First-principles data

Au2MgSiS3Se (Cm) was studied in r²SCAN, where its mean bond length between the Mg site and its 3 nearest neighbours equals 2.516 Å.